With rVV10, we obtain for Mn₂AsBr [P3m1] (at 1 GPa) a lattice parameter a of 3.948 Å, a cell parameter along the c axis of 6.683 Å, a crystallographic density D_x of 4.872 g/cm3, a mean nearest-neighbor separation of 2.480 Å, a minimum first-shell coordination distance d_min of Mn of 2.416 Å and a maximum distance from Mn to its first-shell neighbors of 2.769 Å. With GGA-PBE, we obtain for VNiSi [F-43m] (+3.38% shear strain between [001] and [110]) a computed energy band gap of 0.0 eV. Calculations on MoCo2B4 [Immm] (+3% biaxial strain in the (010) plane) with AM05 yield an electronic DOS in a window of about ±0.2 eV centered on the Fermi energy of 0.277 states/eV per atom, an energy difference ΔE with respect to the unstrained lattice of 27.17 meV/atom and an avg. in-plane stress (+ = tension) of 17.48 GPa. Calculations on ordered MoS₀.₅Se₁.₅ [P3̄m1] (P-3m1 order with 20% unlike pairs) with PET-OMat-S+D3(BJ) (machine-learned potential) yield a mean atomic volume of 19 Å3/atom.